DFT results

Calculations on monoclinic K2SrPuO4 (No. 10) with r2SCAN shifted to the HSE06 gap yield a n at 589 nm along the indicatrix axis 41° from the crystallographic c axis of 1.76, a refractive index n along [010] at λ = 589 nm of 1.87 and a refractive index at 589 nm in a direction 22° from the a axis of 1.91.
With r2SCAN+U shifted to the HSE06 gap, we obtain for FrMnHP3O10 (C2) a RI at 589 nm (close to the ab-plane normal) of 1.57, a refractive index n along [010] at λ = 589 nm of 1.67 and a refractive index at 589 nm in a direction 6° from the a axis of 1.69.
Calculations on triclinic Na2LiP3O9·4H2O (No. 2) with r2SCAN shifted to the HSE06 gap yield a n at 589 nm along the indicatrix axis 47° from the crystallographic c axis of 1.48, a n at 589 nm along the indicatrix axis 44° from the crystallographic c axis of 1.49 and a refractive index at 589 nm in a direction 20° from the a axis of 1.51.
Calculations on monoclinic C12H8N6 (No. 14) with r2SCAN+rVV10 shifted to the HSE06 gap yield a n at 589 nm along the indicatrix axis 44° from the crystallographic c axis of 1.69, a refractive index n along [010] at λ = 589 nm of 1.93 and a refractive index at 589 nm in a direction 46° from the a axis of 2.29.
With r2SCAN shifted to the HSE06 gap, we obtain for tetragonal BaCu2O4 (No. 88) an ordinary index n_o at 589 nm (E ⊥ c) of 2.77 and a c-axis refractive index at 589 nm of 3.62.
Calculations on monoclinic CsTlSiSeS2 (No. 12) with r2SCAN+rVV10 shifted to the HSE06 gap yield a refractive index at 589 nm in a direction 17° from the a axis of 2.31, a refractive index n along [010] at λ = 589 nm of 2.34 and a n at 589 nm along the indicatrix axis 55° from the crystallographic c axis of 2.45.
With r2SCAN shifted to the HSE06 gap, we obtain for orthorhombic Rb2GeF4 (No. 63) a refractive index for 589 nm light polarised parallel to the a-axis of 1.53, a refractive index n along [010] at λ = 589 nm of 1.51 and a c-axis refractive index at 589 nm of 1.67.
With r2SCAN+rVV10 shifted to the HSE06 gap, we obtain for NaYCl4 (P2/c) a refractive index at 589 nm in a direction 38° from the a axis of 1.71, a refractive index n along [010] at λ = 589 nm of 1.73 and a n at 589 nm along the indicatrix axis 39° from the crystallographic c axis of 1.74.
Calculations on trigonal Bi3TeCl7 (No. 156) with r2SCAN shifted to the HSE06 gap with spin–orbit coupling yield an ordinary index n_o at 589 nm (E ⊥ c) of 2.76 and a c-axis refractive index at 589 nm of 2.52.
With r2SCAN+rVV10 shifted to the HSE06 gap, we obtain for BaGe3Se4 (Pm) a refractive index at 589 nm in a direction 17° from the a axis of 3.34, a n at 589 nm along the indicatrix axis 18° from the crystallographic c axis of 3.64 and a refractive index n along [010] at λ = 589 nm of 4.27.
Calculations on Na2TmReN4 (Pmn21) with r2SCAN shifted to the HSE06 gap yield a refractive index for 589 nm light polarised parallel to the a-axis of 2.44, a refractive index n along [010] at λ = 589 nm of 2.25 and a c-axis refractive index at 589 nm of 2.35.
Calculations on monoclinic NaAgS5 (No. 13) with r2SCAN+rVV10 shifted to the HSE06 gap yield a refractive index n along [010] at λ = 589 nm of 2.22, a refractive index at 589 nm in a direction 11° from the a axis of 2.31 and a n at 589 nm along the indicatrix axis 44° from the crystallographic c axis of 2.67.